First-principles data

ωB97M-V/SMD//B3LYP-D4 run on the aqueous cleavage of the Ge-H bond of Ge(SiH3)F2-H (a cluster model of SiGe) by F⁻, 3 further explicit waters, etchant at 1 mol/L, associative path (remark: this method missed its lab check; no saddle was found, so a constrained structure stands in for it) finished: electronic energy change from the separated reactants to the first transition state (forming the Ge-F bond) = -29.7 kJ mol⁻¹
r2SCAN run on Al-terminated D022 Al3Nb(101) with a flat, clean surface, as-cut spacing of 0.88 Å from the top layer to the (Nb) layer below, primitive surface cell (remark: not checked against measurements) finished: R_inter (fraction of electrons reflected into another band) = 0.09
harmonic transition-state theory on r²SCAN+rVV10//rev-vdW-DF2 run on reaction Ni(EtCp)2* → Ni(cyclo[C(CHCH3)CHCHCHCH])(EtCp)* + H* on Al/Ni-terminated NiAl(110) precovered with 12.2 Al per nm², lateral cell area: 1.64 nm² (remark: the same calculation in rev-vdW-DF2 missed its lab check on clean surfaces' barriers; may be too fast, as any rise to the separated fragments isn't counted) finished: log10(kf/s⁻¹) at 200 °C = 3.2, log10(kf/s⁻¹) at 300 °C = 4.9, log10(kf/s⁻¹) at 400 °C = 6.1, log10 of the reactive sticking coefficient at 300 °C = -3.3
DD-r²SCAN + one-dimensional multiphonon theory with HSE06 coupling run on baddeleyite-type hafnia, Cd-on-Hf substitution, spin state with total moment 1 μB for defect charge +1 and 0 μB for defect charge 0 (remark: the same atoms are lower as another defect; the carrier changes its orbital on the way; the host also self-traps holes; from an extrapolated curve; near or past the s-wave limit, so it only shows fast capture; such values missed their lab check badly, and real capture can be far faster) finished: hole capture cross section by direct multiphonon emission at room temperature for the defect in charge state 0 = 4.9e-14 cm²
B3LYP-D4/C-PCM run on third transition state for cleavage of the Ge–Sn bond in the GeSn cluster model Ge(OH)₃-SnH₃ by OH⁻ in aqueous solution, 3 further explicit waters, etchant at 1 mol/L, associative path; at this point: H transfer finished: germanium–tin separation along the bond to the leaving group = 4.272 Å, magnitude of the imaginary frequency ν‡ = 1084 cm-1
r²SCAN+rVV10//rev-vdW-DF2 run on the reaction Rh(acac)(CO)2(g) + 1/2 H2(g) → Rh(s) + CH3CCH(g) + CH2CO(g) + 2 CO(g) + H2O(g), acac: acetylacetonate (remark: this method missed its lab check, putting depositions too far uphill) finished: electronic energy change of the reaction, ΔE = 4.76 eV, thermodynamic driving force as ΔG of reaction at 200 °C, each gas at 1 bar = 1.83 eV, thermodynamic driving force as ΔG of reaction at 300 °C, each gas at 1 bar = 1.27 eV, thermodynamic driving force as ΔG of reaction at 400 °C, each gas at 1 bar = 0.71 eV
transition-state theory on r²SCAN-D4//PBE0-D3(BJ) with Lindemann falloff run on the gas-phase reaction Co(Me-amd)2 → Co(Me-amd)(CH3) + CH3NCNCH3, Me-amd: N,N'-dimethylacetamidinate (remark: the same calculation in ωB97M-V missed its lab check on main-group rates; the saddle lies below the separated products; a ground state's spin is unsure; a bond opens before this saddle, over an unknown barrier) finished: decadic logarithm of the maximum rate coefficient in s⁻¹ at 300 °C in 100 Pa of N₂ = -5.7
r²SCAN on r²SCAN+rVV10 geometries run on Ir(111) (clean surface), As atom (bonded to 3 Ir of the surface) of reacted AsH3 (split into As (on Ir) and 3 × H (on Ir)), surface concentration Γ = 0.98 nm⁻² (remark: other products may be lower) finished: Bader atomic charge q(As) in the electronic ground state = 0.33 e, Bader atomic charge q(As) in the core-hole final state, hole charge counted = -0.02 e, number of electrons gained by the adsorbate on core-hole formation from Bader analysis, which overestimates the charge transfer = 1.35
r²SCAN ΔSCF on r²SCAN+rVV10 geometries run on clean a-InGaZnO₄ slab, F atom (bonded to Mo; one of 4 alike) of intact adsorbed MoF6, surface concentration Γ = 0.86 nm⁻² (remark: not checked against measurements; one small patch, and a learned potential made the glass; partly dissociated, with a bond stretched by over 18%; a bond of the surface opens; less sure, as electrons probably drifted into a level that the hole pulls down) finished: F 1s CLS vs. Mo-bonded F in gas-phase MoF₆ = -2.10 eV, final-state contribution to the F 1s core-level shift relative to F bonded to Mo in gas-phase MoF₆ = -1.49 eV
transition-state theory on r²SCAN+rVV10 run on bare TiN(100), reaction thiophene → C4H3S* + H* (by C-H scission, with the H going to the surface's N), 1.16 nm² cell, gas at 10 Pa (remark: this method missed its lab check on sticking probabilities; its electronic state is in doubt; with estimated vibrations) finished: log10 of the pre-exponential factor for the reaction from the adsorbed state in s⁻¹ at 250 °C = 13.7, log k (base 10, k in s⁻¹) for the surface reaction from the adsorbed state at 250 °C = -1.8
r²SCAN-D4/SMD//B3LYP-D4 run on OH⁻-induced splitting of Si(CH₂SiH₃)(OH)₂-NHSiH₃ (SiCN model cluster) at its Si–N bond under aqueous conditions, 3 additional explicit H₂O, etchant at 1 mol L⁻¹, associative reaction path (remark: this method missed its lab check; ωB97M-V's Si-N barriers are far below those from measured etch rates) finished: ΔG‡(25 °C, largest rise from reactants or any earlier minimum) = 66.7 kJ mol⁻¹, log10 k (Eyring, per bond, k in s⁻¹, 25 °C, 1 M etchant) = 1.1
HSE06 + one-dimensional multiphonon theory run on monoclinic zirconium dioxide, Os-on-Zr substitution, spin state with total moment 3 μB for defect charge +1 and 2 μB for defect charge 0 (remark: from an extrapolated curve; other routes probably dominate; such values missed their lab check badly, and real capture can be far faster) finished: electron capture cross section by direct multiphonon emission at room temperature for the defect in charge state +1 = 6.6e-22 cm², electron capture cross section by direct multiphonon emission at 150 K for the defect in charge state +1 = 3.3e-22 cm², electron capture cross section by direct multiphonon emission at 450 K for the defect in charge state +1 = 2.9e-21 cm², electron trapping coefficient at room temperature via direct multiphonon emission, trap charge state +1 prior to capture = 4.4e-15 cm³/s, apparent activation energy for thermally activated electron capture, from σn(T) near 300 K, capture at charge +1 = 0.07 eV
PBEsol run on SrTiO₃ (perovskite, 4 f.u. cell, 1 Sc in place of Ti, 1 F in place of O), zero-stress geometry in P1, lowest-energy atomic arrangement found, axes chosen so that apc ≤ bpc ≤ cpc (remark: not checked against measurements) finished: cell length a = 3.890 Å, lattice parameter b = 3.947 Å, unit-cell edge length c = 3.962 Å, formula unit volume Vfu = 60.85 Å3, average cation–anion–cation bond angle between linked octahedra = 166.8 deg, largest absolute difference between a cell angle and 90° = 0.1 deg
transition-state theory on rev-vdW-DF2//r²SCAN+rVV10 run on (101) surface of α-cristobalite SiO₂ with 4.9 single Si-OH groups per nm², RuO4 adsorbed, A = 1.63 nm², P = 10 Pa (remark: not checked against measurements) finished: log10 of the fractional coverage of physisorbed or chemisorbed intact molecules in equilibrium with the gas at 250 °C, not counting reactions = -8.8
r²SCAN+rVV10 run on bare TiC(100), H2 adsorbed, 1.21 nm² cell finished: change in surface dipole moment per simulation cell upon adsorption (positive when its positive end faces outward) = 0.08 e Å, Δφ on adsorption = -0.12 eV, ΔE_ZPE of adsorption = 0.11 eV, adsorption entropy from harmonic vibrational frequencies at 250 °C and 1 bar = -99 J/(mol K)
PBE0-D3(BJ) on r²SCAN+rVV10 geometries run on organosilicate glass (SiCOH) with CH2 as a quarter of its bridges (modelled as Si32C16O48H32), reaction Si-O + H2O → Si-OH + H-O of one molecule with one Si-O bond, at one 1.64 Å bond picked as typical, with the attacked Si bonded to 2 O and 2 C, and the leaving O to 2 Si at an angle of 131° to the bond (remark: the glass is a bond-switching model) finished: calculated gamma-point energy gap of the simulation cell before exposure to the molecule = 7.01 eV, calculated HOMO–LUMO gap of the reactant-complex cell at Γ = 7.03 eV, calculated Γ-point band gap of the product supercell = 6.97 eV
rev-vdW-DF2 run on vacancy at a Ge site in free-standing monolayer puckered GeS finished: lowest-energy charge state for a mid-gap Fermi level = 0.00 e
harmonic transition-state theory on optB88-vdW//rev-vdW-DF2 run on H-transfer step from adsorbed CH₃C(O)O to the Mo(111) surface, CH₃C(O)O* → CH₂C(O)O* + H* (remark: the same calculation in rev-vdW-DF2 missed its lab check on barriers) finished: log10(kf/s⁻¹) at 200 °C = 3.9, log10(kf/s⁻¹) at 300 °C = 5.3, log10(kf/s⁻¹) at 400 °C = 6.3, log10 of the backward rate constant in site⁻¹ s⁻¹ at 300 °C and unit coverages = 2.4
LAK on r²SCAN geometries run on amorphous Ga-Zn oxide (Ga:Zn = 1:1), Ga atom (neighbours O at 1.85, 1.86, 1.87 and 1.88 Å; nearest metal Zn at 3.00 Å; 4.25 Å from the defect) at an O vacancy (charge +1; the missing O was bonded to 2 Ga and 2 Zn; nearest metals Ga at 1.7 Å, Zn at 2.0 Å, Ga at 2.5 Å, Zn at 2.7 Å and Zn at 2.9 Å) (remark: not checked against measurements; a learned potential made the glass; the isotropic part lacks core polarization; this form is never the stable one in HSE06) finished: isotropic ⁶⁹Ga hyperfine interaction A_iso = 113 MHz, smallest-magnitude principal value of the ⁶⁹Ga hyperfine tensor = 109 MHz, intermediate-magnitude principal value of the ⁶⁹Ga hyperfine tensor = 109 MHz, ⁶⁹Ga hyperfine coupling Azz (largest-magnitude principal value) = 122 MHz
vdW-DF2 run on tBuNH2 adsorbed on bare Co(0001), intact molecule, surface coverage 1.19 nm^-2 (remark: the same calculation in r2SCAN+rVV10 missed its lab check) finished: E_slab+ads − E_slab − E_ads,free = -0.79 eV
DD-PBE0 run on O-site N in amorphous Ga-Zn mixed oxide ([Ga]:[Zn] = 2:1), on a host O site, original nearest neighbours Ga (1.83 Å), Ga (1.94 Å) and Zn (2.09 Å) (remark: a learned potential made the glass; not checked against measurements, and a related check on crystals missed; one site in one model) finished: incorporation energy of ½N₂ into the O vacancy (initial charge 0, final charge -1, Fermi energy at the CBM, negative if exothermic) = -0.80 eV, incorporation energy of ½N₂ into the O vacancy (initial charge +2, final charge -1, Fermi energy at the CBM, negative if exothermic) = -3.29 eV
CCSD(T)//ωB97X-D3(BJ) run on loss of I⁻ from CH₂ClI on gas-phase electron attachment to leave neutral CH₂Cl (remark: not checked against measurements) finished: thermochemical threshold at 0 K = -0.88 eV
PBEsol + Boltzmann transport with a constant relaxation time run on La₅Ni₂Al₃ intermetallic (Cmcm), structure optimized with r2SCAN, axes chosen so that a > c > b (remark: the same calculation in r2SCAN missed its lab check on Hall coefficients for a constant mean free path; the mean Hall coefficient's sign depends on the scattering that is assumed) finished: weak-field ordinary Hall coefficient at 295 K with the magnetic field along the a axis = 0.508 ×10⁻¹⁰ m³/C, ordinary RH (B ∥ b, B → 0, 295 K) = -5.30 ×10⁻¹⁰ m³/C, ordinary part of the weak-field Hall coefficient at 295 K for H//c (RH < 0 if electron-like) = -1.73 ×10⁻¹⁰ m³/C, 295 K ordinary Hall coeff. (low field, avg. over directions, − for electrons, + for holes) = -2.17 ×10⁻¹⁰ m³/C
rev-vdW-DF2 run on H-transfer step from adsorbed CH₃CH to the Ni(111) surface, CH₃CH* → CH₂CH* + H* (remark: not checked against measurements) finished: ΔE_rxn (species adsorbed separately) = -0.06 eV
r²SCAN+rVV10 on rescaled rev-vdW-DF2 geometries run on interstitial N in the subsurface of Al-terminated θ-CuAl₂(001), least tightly bound of 4 adsorbed N per cell (5.5 per nm²), incorporated at its most favorable site 2.15 to 4.3 Å into the slab, with the others kept on the surface (remark: the same calculation in rev-vdW-DF2 missed its lab check on pure metals) finished: energy relative to adsorbed N = 0.72 eV
CCSD(T)//ωB97X-D3(BJ) run on gas-phase ion-pair formation e⁻ + PtHMe3 → PtMe3⁺ + H⁻ + e⁻ (remark: not checked against measurements) finished: thermochemical threshold at 0 K = 8.17 eV
scalar-relativistic r²SCAN run on neutral Pd atom interacting with a neutral Cd atom in vacuum, interaction energy as a fraction of the bare internuclear repulsion, lowest state identified (remark: not checked against measurements) finished: screening function Φ(R = 2.4 Å) = -8.89e-05
PBE0-D3(BJ)//ωB97X-D3(BJ) run on gaseous CrO2Cl(NH2), name: amidochlorodioxochromium (remark: not checked against measurements; the double hybrid and the other functionals disagree) finished: first vertical ionization energy = 10.62 eV, adiabatic IE = 10.26 eV, electron affinity (vertical) = 2.26 eV, adiabatic electron affinity Eea = 2.97 eV, E(neutral) − E(anion) at the anion's equilibrium geometry = 3.91 eV
r2SCAN run on In-substituted wurtzite Al₀.₇₅Sc₀.₂₅N (4.17% cation-site substitution), stress-free, single Al₃₄Sc₁₂In₂N₄₈ special quasirandom structure, collective polarization reversal through the hexagonal-BN-like intermediate (remark: not checked against measurements) finished: polarisation switching barrier = 153.0 meV per formula unit, reaction energy of polarization switching, E_final − E_initial, without dopant rearrangement = 6.8 meV per formula unit, spontaneous polarization Ps (half the switched charge along c) = 117.6 μC cm⁻²
LAK on r²SCAN geometries run on amorphous In-Ga-Zn oxide (In:Ga:Zn = 10:1:1), 105 O atoms, defect-free, quenched sample 4 (remark: such values missed their lab check; a learned potential made the glass) finished: overall mean magnitude of the ¹⁷O NMR quadrupolar coupling C_Q = 2.94 MHz, mean absolute value of C_Q (e²qQ/h) for ¹⁷O at the 40 sites bound to 3 metal centres = 4.34 MHz, mean absolute value of C_Q (e²qQ/h) for ¹⁷O at the 65 sites bound to 4 metal centres = 2.08 MHz
r²SCAN on HSE06 geometries run on gallium(III) nitride (GaN), Mg-on-Ga substitution adjacent to a Ga monovacancy, charge -1, spin 3/2, about C1 symmetry, nucleus: N with 3 Ga at 1.93 to 1.94 Å, 3.6 Å from the atom with the most spin finished: ¹⁴N nuclear quadrupole coupling constant = 3.58 MHz, net unpaired spin inside the atomic Voronoi polyhedron = 0.774 electrons
r2SCAN run on SiC (P63mc), double Shockley stacking fault (6,2) on (0001), 4H polytype, Zhdanov numbers counted towards the Si face, under 3% compressive strain along the plane's normal, counting the work against that constant stress (remark: not checked against measurements) finished: planar fault energy = -22.0 mJ/m²